[DFT-PBEsol] Hg2Au4YLa5 (I4mm): volume per atom = 26.0 Å3/atom